At the r2SCAN+rVV10 level, CrSeS in C2/m shows a volume of 19.1 Å³ per atom.